| crystal | space group | case | theory | remark | result |
|---|---|---|---|---|---|
| Al₂GeI₂ | - | P at the Ge position in a sheet, 1 in 7 | GGA-PBE | - | density of states within about 0.4 eV of the Fermi energy 0.216 states/eV per atom |
| KMnP | P4/nmm | Rb at the K position, under -1.5% of biaxial strain in the (001) plane, 25% Rb | r²SCAN | not the ground state | density of states within about 0.4 eV of the Fermi energy 0.595 states/eV per atom; spin polarisation of the electronic states near the Fermi level -19.80 %; total spin moment per cell 8.861 μB; largest atomic spin magnetic moment 2.241 μB |
| TiNbN₂ | P-6m2 | neutral Nb-on-Ti antisite defect, 36-atom cell | LDA | - | density of states within about 0.4 eV of the Fermi energy 0.425 states/eV per atom |
| Pt₃SSe₅ | P3m1 | neutral Pt vacancy defect (site 3 of 3), 36-atom cell | PBE+D3(BJ) | - | density of states within about 0.4 eV of the Fermi energy 0.344 states/eV per atom |
| La₃Sn₇ | Cmmm | In at the Sn position (site 2 of 4), 14.3% In | LDA | - | density of states within about 0.4 eV of the Fermi energy 0.570 states/eV per atom |
| ordered Zr₀.₅Ti₀.₅N | P4/mmm | - | LDA | - | density of states within about 0.4 eV of the Fermi energy 0.427 states/eV per atom |
| Si₃CGe₂ | P3m1 | Ga at the Si position (next to 3 C and 1 Ge), under +2.25% of biaxial strain in the (0001) plane (on the ordered crystal's own axes), 16.7% Ga | GGA-PBEsol | - | density of states within about 0.4 eV of the Fermi energy 0.203 states/eV per atom |
| Ti₂NbTa₂C₅ | Cm | neutral Nb-on-Ti antisite defect (site 1 of 2), 30-atom cell | GGA-PBE | - | density of states within about 0.4 eV of the Fermi energy 0.316 states/eV per atom |
| ordered In₀.₅Al₀.₅As₀.₂₅Sb₀.₇₅ | R3m | Cd at the In position (site 1 of 2), 1 in 8 | r²SCAN | - | density of states within about 0.4 eV of the Fermi energy 0.099 states/eV per atom |
| ScAgSn | P31m | Al at the Sn position (next to 6 Ag and 3 Sc), 1 in 9 | r²SCAN | - | density of states within about 0.4 eV of the Fermi energy 0.293 states/eV per atom |
| AgAl | Pm | Zn at the Ag position (site 3 of 4), under +1.5% of biaxial strain in the (001) plane, 12.5% Zn | GGA-PBEsol | doubtful: differences from other cells or methods may come from unequal k-meshes, smearings or other settings | density of states within about 0.4 eV of the Fermi energy 0.351 states/eV per atom |
| In₂GaSb₃ | P3m1 | neutral In vacancy defect (site 2 of 2), 24-atom cell | r²SCAN | - | density of states within about 0.4 eV of the Fermi energy 0.380 states/eV per atom |
| cuprostibite (Cu₂Sb) | - | neutral Cu vacancy defect (9-fold site), 24-atom cell | r²SCAN | - | density of states within about 0.4 eV of the Fermi energy 0.312 states/eV per atom |
| NiFe | R-3m | neutral Ni vacancy defect, 32-atom cell | GGA-PBE | - | density of states within about 0.4 eV of the Fermi energy 1.014 states/eV per atom; spin polarisation of the electronic states near the Fermi level -51.70 %; total spin moment per cell 51.08 μB; largest atomic spin magnetic moment 2.623 μB |
| rock-salt NbC | - | neutral C vacancy defect, 32-atom cell | GGA-PBEsol | - | density of states within about 0.4 eV of the Fermi energy 0.373 states/eV per atom |
| Ta₂NbCN₂ | P1 | - | GGA-PBE | - | density of states within about 0.4 eV of the Fermi energy 0.232 states/eV per atom |
| Co₃NiSi₈ | Cmmm | neutral Si vacancy defect (next to 2 Co and 2 Ni), 24-atom cell | GGA-PBEsol | - | density of states within about 0.4 eV of the Fermi energy 0.381 states/eV per atom |
| Zr3CN2 | P-3m1 | Ta substituting for Zr (next to 3 C and 3 N), 1 in 12 | GGA-PBE | - | density of states within about 0.4 eV of the Fermi energy 0.313 states/eV per atom |
| InLiO | Cmmm | Pb at the In position, under -0.8% of biaxial strain in the (110) plane (on the ordered crystal's own axes), 1 in 8 | GGA-PBEsol | - | density of states within about 0.4 eV of the Fermi energy 0.150 states/eV per atom |
| LuGa₃ | Pm-3m | neutral Ga vacancy defect, 32-atom cell | GGA-PBEsol | doubtful | density of states within about 0.4 eV of the Fermi energy 0.366 states/eV per atom |
| TiSn3S4Se4 | C2/m | neutral S vacancy (next to 2 Sn and 1 Ti), 24-atom cell | r²SCAN | - | density of states within about 0.4 eV of the Fermi energy 0.167 states/eV per atom |
| ordered Hf₀.₂Zr₀.₈N | R-3m | - | LDA | - | density of states within about 0.4 eV of the Fermi energy 0.325 states/eV per atom |
| HfSiTe | P4/nmm | I at the Te position, 1 in 8 | rev-vdW-DF2 | - | density of states within about 0.4 eV of the Fermi energy 0.242 states/eV per atom |
| NbSi2 | P3112 | Ge substituting for Si, 1 in 18 | GGA-PBEsol | - | density of states within about 0.4 eV of the Fermi energy 0.327 states/eV per atom |